First-principles data

1. Pd2Pt4Ge3 (Amm2, #38): DFT (PBE) lattice parameter along the a axis 3.662 angstrom, length of lattice vector b 11.53 angstrom, cell length c 6.718 angstrom, D_calc 14.18 g/cm³, mean distance to the closest neighbouring atom 2.532 angstrom, mean interatomic distance between palladium and its 11 nearest neighbouring atoms 2.846 angstrom
2. elemental tin, (111) slab, about 8 Å thick, with Ge for the outermost Sn: r2SCAN meta-GGA computed band gap Eg 0.00 eV
3. Al3GaAs4 (Pm-3m, #221): DFT (PBEsol) N(E) within ~0.4 eV of EF 0.422 states/eV per atom
4. VTaNbC3 (P3m1): revTPSS N(E) within ~0.4 eV of EF 0.431 states/eV per atom